Calculated properties

Crystal; System; Functional; Remark; Result
amorphous In-Ga-Zn oxide (In:Ga:Zn = 2:1:1); "O atom (neighbours In at 2.05 Å (which has 5 O), In at 2.09 Å (6 O), In at 2.29 Å (4 O); 2.26 Å from the defect) at an O vacancy holding one H (charge -1; as H on metal; the missing O was bonded to 3 In and 1 Zn; nearest metals Ga at 1.6 Å, In at 1.7 Å, In at 2.4 Å, Zn at 3.0 Å and In at 3.6 Å)"; LAK on r²SCAN geometries; "such values missed their lab check; a learned potential made the glass; metals trap two of the electrons, and in HSE06 such forms are almost never as stable as charge +1"; "oxygen-17 quadrupolar coupling C_Q 5.12 MHz; η_Q 0.62"
amorphous In-Ga oxide (In:Ga = 1:1); "O atom (bonded to 3 In and 1 Ga; 3.04 Å from the defect) at interstitial H (charge -1; as H on metal; nearest metals In at 1.9 Å, In at 2.3 Å, In at 2.7 Å, In at 3.2 Å and Ga at 3.4 Å)"; LAK on r²SCAN geometries; "such values missed their lab check; a learned potential made the glass; usually not the lowest form at this charge"; oxygen-17 quadrupolar coupling C_Q -1.33 MHz
amorphous InGaZnO4; "O atom (bonded to 1 In and 2 Ga; 1.80 Å from the defect) at interstitial H (charge +1; as a hydroxyl; nearest metals In at 2.3 Å, Ga at 2.4 Å, In at 2.5 Å, Ga at 2.6 Å and Ga at 2.9 Å)"; HSE06 on r²SCAN geometries; "such values missed their lab check; a learned potential made the glass"; oxygen-17 quadrupolar coupling C_Q 4.93 MHz
amorphous indium gallium oxide with an atomic In:Ga ratio of 1:5; "O atom (bonded to 1 In and 2 Ga; 2.89 Å from the defect) at an O vacancy holding one H (charge -1; as H on metal; the missing O was bonded to 3 Ga; nearest metals Ga at 1.8 Å, Ga at 1.9 Å, Ga at 2.2 Å, Ga at 3.3 Å and Ga at 3.9 Å)"; LAK on r²SCAN geometries; "such values missed their lab check; a learned potential made the glass; metals trap two of the electrons, and in HSE06 such forms are almost never as stable as charge +1"; oxygen-17 quadrupolar coupling C_Q 4.67 MHz
amorphous gallium zinc oxide with an atomic Ga:Zn ratio of 2:1; "O atom (bonded to 3 Ga; 3.20 Å from the defect) at an O vacancy holding one H (charge -1; as H on metal; the missing O was bonded to 2 Ga and 1 Zn; nearest metals Ga at 1.4 Å, Zn at 1.5 Å, Ga at 2.1 Å, Zn at 3.1 Å and Ga at 3.3 Å)"; LAK on r²SCAN geometries; "such values missed their lab check; a learned potential made the glass; metals trap two of the electrons, and in HSE06 such forms are almost never as stable as charge +1"; oxygen-17 quadrupolar coupling C_Q 5.21 MHz
a-InGaZnO (In:Ga:Zn = 4:2:3); "O atom (bonded to 2 In and 1 Zn; to 2 In and 2 Zn without the defect; 2.73 Å from the defect) at an O vacancy (charge 0; the missing O was bonded to 3 In; nearest metals In at 1.5 Å, In at 2.1 Å, In at 2.5 Å, Zn at 2.8 Å and Zn at 3.3 Å)"; HSE06 on r²SCAN geometries; "such values missed their lab check; a learned potential made the glass"; oxygen-17 quadrupolar coupling C_Q 3.85 MHz
a-InGaZnO (In:Ga:Zn = 3:1:2); O atom (bonded to 2 In and 1 Zn at 1.98 to 2.21 Å), quenched sample no. 1, free of defects; HSE06 on r²SCAN geometries; "such values missed their lab check; a learned potential made the glass"; oxygen-17 quadrupolar coupling C_Q 3.95 MHz
a-InGaZnO (In:Ga:Zn = 1:3:6); "O atom (bonded to 1 Ga and 2 Zn; 2.67 Å from the defect) at interstitial H (charge -1; as H on metal; nearest metals Zn at 1.6 Å, Ga at 2.4 Å, Zn at 2.8 Å, Zn at 2.9 Å and Zn at 3.0 Å)"; LAK on r²SCAN geometries; "such values missed their lab check; a learned potential made the glass; usually not the lowest form at this charge"; oxygen-17 quadrupolar coupling C_Q 4.21 MHz
a-InGaZnO (In:Ga:Zn = 1:2:1); "O atom (neighbours Ga at 1.88 Å (which has 4 O), Ga at 1.94 Å (4 O), In at 2.16 Å (5 O), Zn at 2.29 Å (4 O); 2.33 Å from the defect) at an O vacancy (charge +2; the missing O was bonded to 2 Ga and 1 Zn; nearest metals Zn at 2.2 Å, Ga at 2.3 Å, Ga at 2.3 Å, Ga at 3.0 Å and Ga at 3.2 Å)"; LAK on r²SCAN geometries; "such values missed their lab check; a learned potential made the glass"; "oxygen-17 quadrupolar coupling C_Q -3.63 MHz; η_Q 0.53"
amorphous indium zinc oxide with an atomic In:Zn ratio of 1:3; "O atom (bonded to 2 In and 2 Zn; 3.97 Å from the defect) at interstitial H (charge +1; as a hydroxyl; nearest metals Zn at 2.4 Å, Zn at 2.5 Å, Zn at 2.5 Å, Zn at 2.5 Å and In at 2.6 Å)"; LAK on r²SCAN geometries; "such values missed their lab check; a learned potential made the glass"; oxygen-17 quadrupolar coupling C_Q -1.40 MHz
a-InGaZnO (In:Ga:Zn = 2:2:1); "O atom (bonded to 1 In and 2 Ga; 3.39 Å from the defect) at interstitial H (charge +1; as a hydroxyl; nearest metals Ga at 2.4 Å, Zn at 2.5 Å, Ga at 2.5 Å, Ga at 2.8 Å and In at 2.9 Å)"; r2SCAN; "such values missed their lab check; a learned potential made the glass; includes a lasting rearrangement of the glass"; "oxygen-17 quadrupolar coupling C_Q 5.27 MHz; η_Q 0.16"
a-InGaZnO (In:Ga:Zn = 3:1:1); "O atom (of a hydroxyl; neighbours In at 2.14 Å (which has 6 O), In at 2.34 Å (6 O), In at 2.43 Å (5 O); H at 0.969 Å; 0.97 Å from the defect) at interstitial H (charge +1; as a hydroxyl; nearest metals In at 2.5 Å, In at 2.8 Å, In at 2.9 Å, In at 3.1 Å and In at 3.1 Å)"; HSE06 on r²SCAN geometries; "such values missed their lab check; a learned potential made the glass"; "oxygen-17 quadrupolar coupling C_Q -5.82 MHz; η_Q 0.80"